Formula  Symmetry  Case  Method  Remark  Result
intermediate in the aqueous cleavage of the Si-O bond of Si(OH)3-OCH3 (a cluster model of deposited SiO2) by water (helped by H3PO4)  -  3 further explicit waters, etchant at 1 mol/L, associative path; at this point: adduct  B3LYP-D4/C-PCM  -  length of the Si–O bond to the leaving group 1.903 Å
perovskite-type CaTiO3 in which strontium replaces 6 of the calcium atoms and zirconium replaces 6 of the titanium atoms in 8 formula units  -  P1, one SQS, σij = 0, pseudocubic frame with a ≤ b ≤ c  PBEsol on r2SCAN+rVV10 geometries  not checked against measurements  average BEC of Zr along a 6.06 e; average Born dynamical charge of Zr along b 6.04 e; mean cc component of the Born effective charge tensor of Zr 5.91 e; average BEC of Ti along a 6.06 e; average Born dynamical charge of Ti along b 6.03 e; mean cc component of the Born effective charge tensor of Ti 5.38 e
orthorhombic (Pca2_1) Hf0.5Zr0.5O2(001) ferroelectric capacitor with Mo(110) electrodes at zero bias  -  8-cation-plane film, ordered cation arrangement, bcc Mo electrodes strained in-plane to match the film, sharp interfaces, single domain, P referenced to the cubic fluorite phase and pointing up, O interstitial between cation planes 7 and 8 counted from the bottom, 1 per 79 Å², charge-neutral supercell  PBEsol on r2SCAN+rVV10 geometries  not checked against measurements; the defect may be spread over several sites  uncorrected formation energy of the extra O referenced to O2 at 0 K -3.00 eV
amorphous indium gallium zinc oxide with an atomic ratio of In:Ga:Zn = 1:3:6  -  Ga atom (bonded to 4 O at 1.82 to 1.91 Å), pristine structure from quench run 6  LAK on r2SCAN geometries  such values missed their lab check; a learned potential made the glass  ⁷¹Ga NMR quadrupolar coupling parameter C_Q 18.6 MHz
bixbyite In2O3  Ia-3  W on In's site next to interstitial O, in its lowest form at each charge  HSE  not checked against measurements  ε(+3/+1) − E_VBM at ΔV/V = -1.5% (hydrostatic) 1.058 eV; ε(+3/+1) − E_VBM at ΔV/V = +1.5% (hydrostatic) 1.155 eV; thermodynamic transition level +3/+1 above the valence band edge for -2% biaxial strain on (001), in the most stable defect orientation 1.038 eV; thermodynamic transition level +3/+1 above the valence band edge for +2% biaxial strain on (001), in the most stable defect orientation 1.153 eV; defect level E(+3/+1) − Ev in the most stable orientation, uniaxially stressed along [110] to -1% strain 1.081 eV; defect level E(+3/+1) − Ev in the most stable orientation, uniaxially stressed along [110] to +1% strain 1.111 eV
thermal ALD of NiSi on Ni/Si-terminated NiSi(010) (axes b < a < c) from Ni(iPr-amd)2, then SiH2Cl2  -  doses: 10 Pa for 2 s then 100 Pa for 10 s, with 5 s purges, iPr-amd: N,N'-diisopropylacetamidinate  a mean-field microkinetic model on r2SCAN+rVV10//rev-vdW-DF2 (worse than guessing on published processes)  this model missed its lab check; growth from the precursor alone may be false; the precursor already loosens a ligand as it lands; the model has no sink for the precursor's carbon, so any that stays limits growth; some by-products' volatility is assumed; saturation is unsure, as dense layers rebuild the surface; no growth of NiSi, with solid C favoured; that may be false, as this functional puts deposition too far uphill  net Ni GPC at 200 °C 0.00 atoms/nm²; net Si GPC at 200 °C 0.00 atoms/nm²
cubic yttrium sesquioxide  Ia-3, #206  Zn incorporated on the Y sublattice (Zn_{Y}), charge +2, spin 3/2, on the Y site with 6 O at a mean 2.28 Å, about C3 symmetry, nucleus: O with 4 Y at 2.24 to 2.35 Å, 2.73 Å from the atom with the most spin, mean of 3 alike  HSE  a lower, rearranged state exists; the ground state is unsure  smallest-magnitude principal value of the ¹⁷O hyperfine tensor 0.85 MHz; ¹⁷O HFC principal value Aii (second largest in magnitude) 0.94 MHz; largest-magnitude principal value of the ¹⁷O hyperfine tensor -12.7 MHz; core contribution to the ¹⁷O Fermi contact term 3.84 MHz
Ni3Si  Pm-3m  Au on Si's site, rich limits set by the pure elements or spontaneous vacancies, ignoring other compounds  PBEsol on r2SCAN geometries  not checked against measurements  solution energy of Au under Ni-rich conditions, relative to bulk Au 1.17 eV; solution energy of Au under Si-rich conditions, relative to bulk Au 3.29 eV
ZrB2  P6/mmm  Rh on B's site, rich limits set by the pure elements or spontaneous vacancies, ignoring other compounds  PBEsol on r2SCAN geometries  not checked against measurements; may not be converged with the cell's size  solution energy of Rh under Zr-rich conditions, relative to bulk Rh 2.69 eV; solution energy of Rh under B-rich conditions, relative to bulk Rh 4.31 eV
α-cristobalite SiO2(101) with a single-silanol density of 4.9 nm⁻²  -  band of the Si-O stretch of OH bonded to Si (mixed with the motion of the slab's own bonds; the higher in wavenumber of 2 such; 2 modes per cell) at the reacting site after the step O-HfCl3* + H2O → O-HfCl2(OH)* + HCl (earlier: HfCl4 binds at O-H and loses Cl as HCl), A_cell = 1.6 nm²  GGA-PBEsol  the product may have lower forms  average length of the bonds undergoing the stretching vibration 1.621 Å
zircon-type hafnium(IV) silicate  -  Sc incorporated on the Hf sublattice (Sc_{Hf}), spin magnetic moments of 1 and 0 μB in charge states 0 and -1, respectively  HSE06 + one-dimensional multiphonon theory  the same atoms are lower as another defect; from an extrapolated curve; near or past the s-wave limit, so it only shows fast capture; such values missed their lab check badly, and real capture can be far faster  direct nonradiative multiphonon hole capture cross section at T = 300 K, initial charge state -1 4.5e-14 cm²; direct nonradiative multiphonon hole capture cross section at T = 150 K, initial charge state -1 3.5e-14 cm²; direct nonradiative multiphonon hole capture cross section at T = 450 K, initial charge state -1 5.5e-14 cm²; Cp (300 K, direct multiphonon capture, defect charge q = -1 before capture) 2.8e-07 cm³/s; local Arrhenius activation energy of the cross-section for capturing a hole at charge -1, near 300 K 0.01 eV
C dangling bond (backed by three Si, a C adatom over a second-layer C) with B in place of the C near the interface of SiO2 on the polar faces of 4H-SiC  -  in a-SiO2 0.4 Å from interface 1, the Si-face 4H-SiC(0001)/a-SiO2 interface  HISS  one site in one model; not checked against measurements  passivation reaction energy (negative if exothermic) exchanging atoms with α-rhombohedral B and graphite (Fermi level at mid-gap of 4H-SiC) -1.05 eV
reactant complex of the gas-phase abstraction Rh(EtCp)(chd) + Br → Rh(cyclo[C(CHCH3)CHCHCHCH])(chd) + HBr  -  doublet; chd: 1,3-cyclohexadiene  ωB97X-D3(BJ)  -  entropy minus the summed entropies of the isolated reactants, all at 1 bar and 298 K -121.7 J/(mol K); d(Rh–Br) of the additional bond between the reactants 2.63 Å; order of the additional rhodium-bromine bond between the two reacting species from Mayer analysis 0.66; Hirshfeld fragment charge (first reactant) 0.37 e; sum of atomic spin populations over the first reactant 0.84
reaction CH3OH* → CH3* + OH* on Ru(0001) precovered with 3.1 Me-amd per nm²  -  1.59 nm² cell, Me-amd: N,N'-dimethylacetamidinate  rev-vdW-DF2  not checked against measurements  ΔEr (each adsorbed species calculated separately) -0.78 eV
rutile tin(IV) oxide  -  Pd incorporated on the Sn sublattice (Pd_{Sn}), charge -1, spin 1/2, about C2h symmetry, nucleus: Pd with 6 O at 2.03 to 2.19 Å, part of the defect and with the most spin  HSE  transition-metal guests' couplings missed their lab check; the orbital term is left out, and may be large  b(¹⁰⁵Pd) [A∥ = a + 2b] -39.8 MHz
amorphous indium gallium zinc oxide with an atomic ratio of In:Ga:Zn = 10:1:1  -  O atom (bonded to 2 In and 1 Ga; 2.80 Å from the defect) at an O vacancy holding one H (charge +1; as H on metal; the missing O was bonded to 2 In and 1 Ga; nearest metals Ga at 2.0 Å, In at 2.3 Å, In at 2.7 Å, Zn at 3.7 Å and Ga at 3.8 Å)  r²SCAN  not checked against measurements; a learned potential made the glass; without the cell's charged background, about 0.2 eV higher per unit of positive charge; with the core hole its sign may differ  O 1s binding energy shift without final-state effects, relative to the O average in the defect-free film 0.11 eV; change in the atom's initial-state O 1s binding energy on introducing the defect 0.13 eV